DFT results

According to PET-MAD-S 1.6 (machine-learned potential), AgInSe2 (silver indium diselenide) (space group R-3m) has a formation energy of -0.47 eV atom⁻¹. In the lab, AgInSe2 (I-42d) shows a formation enthalpy of -241.8 kJ/mol. At the PET-OMat-S (machine-learned potential) level, Y3Sc2Ga3N8 (space group Cm) shows a formation energy of -1.15 eV atom⁻¹. At the r2SCAN+D3(BJ) level, Na2CuClBr2 (space group P3m1) (remark: doubtful: it includes the strain energy of another functional's geometry) shows a formation energy of -1.44 eV atom⁻¹. At the SevenNet-0 (machine-learned potential) level, Cd3Zn5S5Se3 (space group Cm) shows a formation energy of -0.70 eV atom⁻¹. According to SCAN, Ni4GeSi3 (space group Pm) (remark: doubtful: it includes the strain energy of another functional's geometry) has a formation energy of -0.45 eV atom⁻¹. At the WC level, YScO3 (yttrium scandate) (space group I4/mcm) (remark: doubtful: it includes the strain energy of another functional's geometry) shows a formation energy of -3.66 eV atom⁻¹. At the r2SCAN+rVV10 level, TaNb2N3 (space group P2/m) (remark: doubtful: it includes the strain energy of another functional's geometry) shows a formation energy of -1.16 eV atom⁻¹. At the PBE level, NiSi2 (nickel disilicide) (space group Fm-3m) shows a formation energy of -0.34 eV atom⁻¹. When it is measured, the formation enthalpy is -20.7 kcal/mol, or -0.299 eV/atom (CaF2 type). At the PBE level, cubic BTO (space group Pm-3m) shows a formation energy of -3.09 eV atom⁻¹. Experimentally, BaTiO3 (P4mm) has a formation enthalpy of -1659.8 kJ/mol (298 K). According to PET-OMat-S (machine-learned potential), rock-salt tin arsenide (space group Fm-3m) has a formation energy of -0.05 eV atom⁻¹. At the MACE-MPA-0 (machine-learned potential) level, Hf2CTe2 (space group I4/mmm) (remark: doubtful: it includes the strain energy of another functional's geometry) shows a formation energy of -0.56 eV atom⁻¹. According to LAK, In4AlN3P2 (space group R3m) (remark: doubtful: it includes the strain energy of another functional's geometry) has a formation energy of -0.22 eV atom⁻¹. According to PBE, RbGeBrI2 (space group Cm) has a formation energy of -1.04 eV atom⁻¹. At the LDA level, Hg3S2Te (space group C2) (P1 order with 13% unlike pairs) shows a formation energy of -0.20 eV atom⁻¹. According to r2SCAN+D4, In2O3 (space group C2/m) has a formation energy of -1.81 eV atom⁻¹. As measured, In2O3 (bixbyite, Ia-3) has a formation enthalpy of -926 kJ/mol. At the SevenNet-l3i5 (machine-learned potential) level, InAlPSb (space group Pmm2) shows a formation energy of -0.26 eV atom⁻¹. At the PET-OMAD-S (machine-learned potential) level, Au2Nb3S6Te (space group P-62m) shows a formation energy of -0.86 eV atom⁻¹. According to PBE, TiLi2 (space group P63/mmc) has a formation energy of 0.38 eV atom⁻¹. At the PBE level, SnSi7C8 (space group R3m) shows a formation energy of -0.06 eV atom⁻¹. At the PBE level, Sr2HfZrO6 (space group P4/mmm) (remark: doubtful: it includes the strain energy of another functional's geometry) shows a formation energy of -3.38 eV atom⁻¹. At the vdW-DF-C09 level, ScBi2AlO6 (space group R3) shows a formation energy of -2.31 eV atom⁻¹. At the PBE+D3(BJ) level, Sb2OSeTe (space group R3m) shows a formation energy of -0.39 eV atom⁻¹. At the PBE level, Cs3GaO3 (space group C2/m) (remark: doubtful: it includes the strain energy of another functional's geometry) shows a formation energy of -1.45 eV atom⁻¹. At the PBEsol level, ScTlTe2 (space group I4/mcm) shows a formation energy of -0.72 eV atom⁻¹. According to PET-OMat-S (machine-learned potential), In4CN3 (space group Pm-3m) has a formation energy of 0.59 eV atom⁻¹. According to PET-OMat-S (machine-learned potential), YGa2N3 (space group P21/m) has a formation energy of -0.61 eV atom⁻¹. At the rSCAN level, MoCl6 (space group Im-3m) (remark: doubtful: it includes the strain energy of another functional's geometry) shows a formation energy of -0.90 eV atom⁻¹. According to SCAN, BaPbTi2O6 (space group P4/mmm) (remark: doubtful: it includes the strain energy of another functional's geometry) has a formation energy of -3.01 eV atom⁻¹. According to PW91, K2Mg3Ga3 (space group R3m) has a formation energy of 0.09 eV atom⁻¹. According to PBE+D3(BJ), In8TeS3Se4 (space group P3m1) has a formation energy of -0.48 eV atom⁻¹. At the SevenNet-l3i5 (machine-learned potential) level, fluorite hafnium dihydride (space group Fm-3m) shows a formation energy of -0.46 eV atom⁻¹. Measurements on HfH2 (I4/mmm) find a formation enthalpy of -132 kJ/mol, or -0.456 eV/atom. According to rev-vdW-DF2, TaSiC2 (space group Pmm2) has a formation energy of 0.43 eV atom⁻¹.